First-principles data

Calculations on a (0001) film of Pt2AuSn4 (about 9 Å thick (on the ordered crystal's own axes), with Si for the outermost Sn) with HSE (remark: doubtful) yield a mean density of states in a window of roughly ±0.2 eV centred on E_F of 0.447 states/eV per atom.

Calculations on a (112̄0) slab of NiAgCu₂In₂ (P3m1) (8.8 Å film) with HISS yield a mean density of states in a window of roughly ±0.2 eV centred on E_F of 0.331 states/eV per atom.

With GGA-PBEsol, we obtain for the (0001) surface of NpPd3 (P63/mmc) (21.3 Å film) a mean density of states in a window of roughly ±0.2 eV centred on E_F of 2.259 states/eV per atom, a spin polarisation near the Fermi level of 90.93 % and a largest local magnetic moment (spin contribution) of 3.445 μB.

Calculations on a (100) slab of BaNiSi (P4/nmm) (6.0 Å film) with TM yield a mean density of states in a window of roughly ±0.2 eV centred on E_F of 0.716 states/eV per atom.

Calculations on a (110) slab of Ir₂ZnGa (P4/mmm) (12.7 Å film) with HSE (remark: doubtful) yield a mean density of states in a window of roughly ±0.2 eV centred on E_F of 0.324 states/eV per atom.

With BEEF-vdW, we obtain for Ti4SnC2P (P-6m2) a mean density of states in a window of roughly ±0.2 eV centred on E_F of 0.353 states/eV per atom.

Calculations on the (110) surface of Hf4IrAu (P4/mmm) (4.6 Å film) with HSE yield a mean density of states in a window of roughly ±0.2 eV centred on E_F of 0.710 states/eV per atom.

With mBEEF, we obtain for a (100) slab of TiCoNi₂Si₂ (P2₁/m) (11.4 Å film) a mean density of states in a window of roughly ±0.2 eV centred on E_F of 0.740 states/eV per atom.

With HSE, we obtain for a (001) slab of ScTi₃ (Pmmn) (5.2 Å film) a mean density of states in a window of roughly ±0.2 eV centred on E_F of 1.131 states/eV per atom.

Calculations on ScZrPtPd (F4̄3m) with r2SCAN+SOC yield a mean density of states in a window of roughly ±0.2 eV centred on E_F of 0.800 states/eV per atom and a mean Fermi speed of 4.260 10⁵ m/s.

With HSEsol, we obtain for a (010) slab of V₃WRu₂ (Cmmm) (19.1 Å film) a mean density of states in a window of roughly ±0.2 eV centred on E_F of 0.487 states/eV per atom.

With GGA-PBEsol, we obtain for the (101) surface of Mg5La4Y (P4/mmm) (11.4 Å film) a mean density of states in a window of roughly ±0.2 eV centred on E_F of 1.167 states/eV per atom.

With GGA-PBEsol, we obtain for a (0001) slab of ScAl₂Si₂ (P3̄m1) (18.5 Å film) a mean density of states in a window of roughly ±0.2 eV centred on E_F of 0.449 states/eV per atom.

Calculations on the (11-20) surface of PtNi3 (R-3m) (3.9 Å film) with BEEF-vdW yield a mean density of states in a window of roughly ±0.2 eV centred on E_F of 1.653 states/eV per atom, a spin polarisation near the Fermi level of -71.90 % and a largest local magnetic moment (spin contribution) of 0.831 μB.

With HSE, we obtain for a (100) slab of SrCoSi (P4/nmm) (5.8 Å film) a mean density of states in a window of roughly ±0.2 eV centred on E_F of 0.549 states/eV per atom.

With r²SCAN, we obtain for the (100) surface of ZrTi4Ir (C2/m) (4.0 Å film) a mean density of states in a window of roughly ±0.2 eV centred on E_F of 1.412 states/eV per atom.

Calculations on Ta₃Nb₂Au (P4/mmm) with GGA-PBEsol yield a mean density of states in a window of roughly ±0.2 eV centred on E_F of 0.916 states/eV per atom, a Voigt–Reuss–Hill shear modulus of 58.13 GPa, a modulus of elasticity (Hill average) of 159.2 GPa, an elastic modulus C11 of 275.7 GPa, an elastic modulus C12 of 185.4 GPa and an elastic modulus C13 of 158.1 GPa.

Calculations on a (110) slab of Co₂Ni₃As₂ (Ibam) (10.0 Å film) with DFT-LDA yield a mean density of states in a window of roughly ±0.2 eV centred on E_F of 1.022 states/eV per atom.

With HSEsol, we obtain for the (100) surface of MnFe3Co2 (Cmmm) (7.9 Å film) a mean density of states in a window of roughly ±0.2 eV centred on E_F of 0.217 states/eV per atom, a spin polarisation near the Fermi level of 27.52 % and a largest local magnetic moment (spin contribution) of 4.150 μB.

Calculations on Co₂AlSi₂ (P3̄m1) with DFT-LDA yield a mean density of states in a window of roughly ±0.2 eV centred on E_F of 0.289 states/eV per atom.

Calculations on a (100) slab of BaCuSn₃ (I4mm) (4.9 Å film) with GGA-PBEsol (remark: doubtful) yield a mean density of states in a window of roughly ±0.2 eV centred on E_F of 0.741 states/eV per atom.

With r²SCAN, we obtain for ZnAl (P4/nmm) (remark: doubtful) a mean density of states in a window of roughly ±0.2 eV centred on E_F of 0.320 states/eV per atom and a mean Fermi speed of 11.16 10⁵ m/s.

Calculations on the (001) surface of Sc2TiMnSi2 (P-4m2) (7.0 Å film) with PBEsol+SOC yield a mean density of states in a window of roughly ±0.2 eV centred on E_F of 0.822 states/eV per atom, a largest local magnetic moment (spin contribution) of 1.615 μB and a maximum on-site orbital magnetic moment (absolute value) of 0.021 μB.

Calculations on a (100) slab of VW₈ (I4/mmm) (4.7 Å film) with HISS yield a mean density of states in a window of roughly ±0.2 eV centred on E_F of 0.597 states/eV per atom.